First-principles data

compound; symmetry; method; remark; bulk over shear modulus; longitudinal sound speed [km/s]; transverse sound speed [km/s]; mean sound speed [km/s]; Debye temperature [K]; minimum lattice thermal conductivity [W/(m K)]
La12Ni6In; Im-3; r2SCAN; metallic, and in good metals electrons carry most of the heat; 3.24; 2.96; 1.38; 1.56; 152; 0.34
Sc8CN3S3; R-3m; r2SCAN; metallic, and in good metals electrons carry most of the heat; 1.40; 8.30; 5.02; 5.54; 669; 1.7
AgV4O10; P1; r²SCAN+U; -; 3.51; 4.77; 2.17; 2.44; 314; 0.94
tetragonal CoNi₄Pt₃; No. 123; r2SCAN; metallic, and in good metals electrons carry most of the heat; 2.63; 4.88; 2.45; 2.75; 352; 1.0
LuRu3O9; P21/m; r2SCAN; -; 1.67; 6.45; 3.72; 4.13; 548; 1.5
monoclinic Ti₂Cr₄Al₃C₃; No. 15; r2SCAN; metallic, and in good metals electrons carry most of the heat; 1.27; 8.14; 5.04; 5.56; 723; 1.9
BiCoPtO6; P-31c; r²SCAN+U; -; 1.62; 5.21; 3.04; 3.37; 447; 1.2
Pd2PtGe4; C2/m; r2SCAN; metallic, and in good metals electrons carry most of the heat; 2.39; 4.49; 2.33; 2.60; 301; 0.77
rhombohedral AcSb₅O₁₂; No. 166; r2SCAN; -; 1.50; 5.13; 3.05; 3.37; 411; 1.0
C16H14O2; P21; r²SCAN+rVV10; -; 2.31; 3.71; 1.94; 2.17; 309; 0.97
trigonal Sc₃CoIr₂; No. 164; r2SCAN; metallic, and in good metals electrons carry most of the heat; 2.04; 5.04; 2.75; 3.06; 360; 0.91
hexagonal Sr₄RhCuZn₂; No. 187; r²SCAN+rVV10; metallic, and in good metals electrons carry most of the heat; 2.71; 3.07; 1.53; 1.71; 160; 0.34